Calculated properties

Compound & Symmetry & System & Theory & Remark & Result \\
\hline
monoclinic AsGa$_{6}$P$_{5}$ & C2 & - & DFT-PBEsol & doubtful & electron band mass 0.38 m_0 \\
hexagonal GaInS$_{2}$ & P6$_{3}$mc & neutral In antisite on the Ga site (InGa), 32-site supercell, all Δμ = 0 relative to the elemental phases & DFT-r2SCAN & doubtful: it includes the strain energy of another functional's geometry & E$_{form}$ 0.11 eV \\
orthorhombic CoSnTi (100) surface & Pnma & 12.4 Å slab & r2SCAN+rVV10 & - & E$_{surf}$ 1.91 J/m^2 \\
monoclinic Co$_{4}$Nb$_{3}$Si$_{4}$Ti & Pm & - & DFT-r2SCAN & - & average bond length from Nb to its 10 closest atoms 2.726 Å; average bond length from Ti to its 10 closest atoms 2.707 Å \\
CaTeO4 & Pbcn & S substituting for O (next to 2 Te), 1 in 32 & mBEEF & doubtful: it includes the strain energy of another functional's geometry & substitution energy E$_{sub}$ 3.41 eV \\
orthorhombic O$_{3}$SiZn & Amm2 & - & DFT-PBEsol & doubtful & harmonic average of the effective mass of holes over crystal directions 1.817 m_0 \\
MgCd6S3Te4 & R3m & - & HISS & - & calculated max. energy gap near E$_{F}$ 1.244 eV; calculated electronic gap between occupied and empty levels 1.244 eV \\
tetragonal IrTi$_{2}$V$_{2}$ & I4/mmm & - & DFT-PBEsol & - & ΔH$_{f}$ -0.45 eV per atom \\
In4GaNAs4 & I-4 & - & DFT-r2SCAN & - & lattice parameter a 9.126 Å; cell length c 5.810 Å; ρ 5.784 g/cm3; mean distance to the closest neighbouring atom 2.322 Å; shortest interatomic distance 2.198 Å \\
trigonal Hf$_{2}$STe$_{3}$ & P$\bar{3}$m1 & - & r2SCAN+D3(BJ) & - & V/N 29.1 A^3/atom \\
Mo3Ru5 & P-6m2 & (11-20) surface, 4.1 Å film & DFT-PBEsol & - & E$_{surf}$ 3.11 J/m^2 \\
Pd5Ni & C2/m & - & DFT-PBEsol & - & calculated E$_{gap}$ 0.00 eV \\